Simulation summary

NdCu₂Zn₂Ga₄ (P4/mmm, No. 123) / DFT (r2SCAN) (remark: 4f moments left out) / net magnetization: 0.0 μ_B/atom
KMn2PS (I4mm), transition: Néel / r2SCAN+rVV10 fit to orders, mean field / mean-field Néel temperature T_N from energy mapping: 1743 K